Q: What does HSE06 give for orthorhombic MgAu2(SO4)4 (Fdd2, No. 43)?
A: The calculated band gap is 3.59 eV.

Task: estimate the HSE06 result for orthorhombic CaYCuTe2S (Cmcm, No. 63).
Answer: calculated band gap 1.18 eV

Q: What does HSE06 give for tetragonal HgZnGeS4 (I-4, No. 82)?
A: The calculated band gap is 2.41 eV.

Task: estimate the HSE06 result for scotlandite (PbSO3).
Answer: calculated band gap 4.44 eV

Q: What does HSE06 give for rhombohedral NiSnO3 (R3c, No. 161)?
A: The calculated band gap is 2.94 eV.

Q: What does r2SCAN give for tetragonal Y2PdPt3Ge4 (P-4m2, No. 115)?
A: The calculated band gap is 0.00 eV.

Task: estimate the r2SCAN+U result for NaCrTi2O6 (C2/c).
Answer: calculated band gap 2.88 eV

Q: What does r2SCAN give for cubic Na2CdPb (F-43m, No. 216)?
A: The calculated band gap is 0.00 eV.

Task: estimate the r2SCAN result for tetragonal V3MnPd12 (P4/mmm, No. 123).
Answer: calculated band gap 0.00 eV

Task: estimate the HSE06 result for monoclinic K2CoCl4 (P21/c, No. 14).
Answer: calculated band gap 4.75 eV

Q: What does HSE06 give for Mg6NiO8 (Fm-3m)?
A: The calculated band gap is 3.19 eV.

Task: estimate the HSE06 result for monoclinic C6H14F2MoN2O4 (C2/c, No. 15).
Answer: calculated band gap 4.36 eV

Task: estimate the r2SCAN+rVV10 result for monoclinic KNa2Tl3Cl6 (C2/m, No. 12).
Answer: calculated band gap 3.52 eV

Q: What does HSE06 give for triclinic C6H10 (P-1, No. 2)?
A: The calculated band gap is 5.84 eV.

Q: What does HSE06 give for NaGeTaO5 (C2/c)?
A: The calculated band gap is 5.16 eV.

Q: What does r2SCAN give for cubic HoPt4In (F-43m, No. 216) (remark: 4f levels left out)?
A: The calculated band gap is 0.00 eV.

Q: What does HSE06 give for TlPuVCl6 (P-31c)?
A: The calculated band gap is 2.75 eV.

Q: What does HSE06 give for K3CeBr7 (Cm)?
A: The calculated band gap is 1.54 eV.

Q: What does HSE06 give for triclinic MgNiP2O7 (P-1, No. 2)?
A: The calculated band gap is 5.10 eV.

Q: What does HSE06 give for monoclinic Hf2Ni2P3 (C2/m, No. 12)?
A: The calculated band gap is 0.00 eV.

Task: estimate the HSE06 result for trigonal YScTe2 (P-3m1, No. 164).
Answer: calculated band gap 0.00 eV

Task: estimate the HSE06 result for monoclinic KIn5Br6 (C2/m, No. 12).
Answer: calculated band gap 2.16 eV

Task: estimate the HSE06 result for monoclinic BiPS4 (P21/c, No. 14).
Answer: calculated band gap 2.75 eV

Q: What does r2SCAN+U give for Ta2VO6 (C2/m)?
A: The calculated band gap is 1.66 eV.

Task: estimate the r2SCAN result for monoclinic La2Fe12P7 (Pm, No. 6).
Answer: calculated band gap 0.00 eV

Q: What does HSE06 give for RhTeBr (P3m1)?
A: The calculated band gap is 1.43 eV.

Q: What does r2SCAN give for orthorhombic Ba3AuAl4 (Pmmn, No. 59)?
A: The calculated band gap is 0.00 eV.

Task: estimate the HSE06 result for triclinic C6H18Mn2O16 (P-1, No. 2).
Answer: calculated band gap 4.93 eV

Q: What does HSE06 give for cubic TiTcRhSn (F-43m, No. 216)?
A: The calculated band gap is 0.43 eV.

Task: estimate the r2SCAN result for hexagonal Sr2Ir12Si7 (P-6, No. 174).
Answer: calculated band gap 0.00 eV

Q: What does HSE06 give for triclinic CuS3I (P1, No. 1)?
A: The calculated band gap is 2.34 eV.

Task: estimate the r2SCAN result for tetragonal Ni2MnSi (P4/mmm, No. 123).
Answer: calculated band gap 0.00 eV